According to a collision-limit estimate on ωB97M-V//PBE0-D3(BJ), the gas-phase reaction As(vinyl)Cl2 → AsCl2 + vinyl (remark: not checked against measurements) has a log10 of an upper bound on the high-pressure rate constant in s⁻¹ at 200 °C of -13.0, a log10 of an upper bound on the high-pressure rate constant in s⁻¹ at 300 °C of -7.4 and a log10 of an upper bound on the high-pressure rate constant in s⁻¹ at 400 °C of -3.5.
According to a collision-limit estimate on PBE0-D3(BJ), the gas-phase reaction ZnMe(SiMe3) → ZnMe + SiMe3 (remark: not checked against measurements) has a log10 of an upper bound on the high-pressure rate constant in s⁻¹ at 200 °C of -11.5, a log10 of an upper bound on the high-pressure rate constant in s⁻¹ at 300 °C of -6.3 and a log10 of an upper bound on the high-pressure rate constant in s⁻¹ at 400 °C of -2.7.
At the a collision-limit estimate on CCSD(T)//PBE0-D3(BJ) level, the gas-phase reaction SnCl3(NHMe) → SnCl3 + NHMe (remark: not checked against measurements) shows a log10 of an upper bound on the high-pressure rate constant in s⁻¹ at 200 °C of -11.7, a log10 of an upper bound on the high-pressure rate constant in s⁻¹ at 300 °C of -6.4 and a log10 of an upper bound on the high-pressure rate constant in s⁻¹ at 400 °C of -2.7.
According to a collision-limit estimate on ωB97M-V//PBE0-D3(BJ), the gas-phase reaction Se(NEtMe)2 → Se(NEtMe) + NEtMe (remark: not checked against measurements) has a log10 of an upper bound on the high-pressure rate constant in s⁻¹ at 200 °C of 1.6, a log10 of an upper bound on the high-pressure rate constant in s⁻¹ at 300 °C of 4.9 and a log10 of an upper bound on the high-pressure rate constant in s⁻¹ at 400 °C of 7.2.
According to a collision-limit estimate on CCSD(T)//PBE0-D3(BJ), the gas-phase reaction BBr3 → BBr2 + Br (remark: not checked against measurements) has a log10 of an upper bound on the high-pressure rate constant in s⁻¹ at 200 °C of -27.9, a log10 of an upper bound on the high-pressure rate constant in s⁻¹ at 300 °C of -20.1 and a log10 of an upper bound on the high-pressure rate constant in s⁻¹ at 400 °C of -14.5.
According to a collision-limit estimate on r2SCAN-D4//PBE0-D3(BJ), the gas-phase reaction Si(vinyl)(NMe2)3 → Si(NMe2)3 + vinyl (remark: not checked against measurements) has a log10 of an upper bound on the high-pressure rate constant in s⁻¹ at 200 °C of -22.4, a log10 of an upper bound on the high-pressure rate constant in s⁻¹ at 300 °C of -15.0 and a log10 of an upper bound on the high-pressure rate constant in s⁻¹ at 400 °C of -9.9.
According to a collision-limit estimate on PBE0-D3(BJ), the gas-phase reaction AlMe3(OMe2) → AlMe3 + Me2O (remark: not checked against measurements) has a log10 of an upper bound on the high-pressure rate constant in s⁻¹ at 200 °C of 9.6, a log10 of an upper bound on the high-pressure rate constant in s⁻¹ at 300 °C of 11.0 and a log10 of an upper bound on the high-pressure rate constant in s⁻¹ at 400 °C of 12.0.
At the a collision-limit estimate on r2SCAN-D4//PBE0-D3(BJ) level, the gas-phase reaction Rh(hfac)(chd) → Rh(hfac) + chd (chd: 1,3-cyclohexadiene, hfac: hexafluoroacetylacetonato) (remark: not checked against measurements; a ground state's spin is unsure) shows a log10 of an upper bound on the high-pressure rate constant in s⁻¹ at 200 °C of -17.1, a log10 of an upper bound on the high-pressure rate constant in s⁻¹ at 300 °C of -10.4 and a log10 of an upper bound on the high-pressure rate constant in s⁻¹ at 400 °C of -5.8.
According to a collision-limit estimate on PBE0-D3(BJ), the gas-phase reaction SiH2(py) → SiH2 + pyridine (py: pyridine) (remark: not checked against measurements) has a log10 of an upper bound on the high-pressure rate constant in s⁻¹ at 200 °C of 1.5, a log10 of an upper bound on the high-pressure rate constant in s⁻¹ at 300 °C of 4.3 and a log10 of an upper bound on the high-pressure rate constant in s⁻¹ at 400 °C of 6.2.
At the a collision-limit estimate on CCSD(T)//PBE0-D3(BJ) level, the gas-phase reaction PbF → Pb + F (remark: not checked against measurements; spin-orbit coupling is treated only roughly) shows a log10 of an upper bound on the high-pressure rate constant in s⁻¹ at 200 °C of -27.9, a log10 of an upper bound on the high-pressure rate constant in s⁻¹ at 300 °C of -20.6 and a log10 of an upper bound on the high-pressure rate constant in s⁻¹ at 400 °C of -15.4.
At the a collision-limit estimate on ωB97M(2)//PBE0-D3(BJ) level, the gas-phase reaction SiPhF3 → SiF3 + Ph (remark: not checked against measurements) shows a log10 of an upper bound on the high-pressure rate constant in s⁻¹ at 200 °C of -32.1, a log10 of an upper bound on the high-pressure rate constant in s⁻¹ at 300 °C of -23.2 and a log10 of an upper bound on the high-pressure rate constant in s⁻¹ at 400 °C of -16.9.
At the a collision-limit estimate on r2SCAN-D4//PBE0-D3(BJ) level, the gas-phase reaction Al(OH)2 → Al(OH) + OH (remark: not checked against measurements) shows a log10 of an upper bound on the high-pressure rate constant in s⁻¹ at 200 °C of -21.6, a log10 of an upper bound on the high-pressure rate constant in s⁻¹ at 300 °C of -14.9 and a log10 of an upper bound on the high-pressure rate constant in s⁻¹ at 400 °C of -10.2.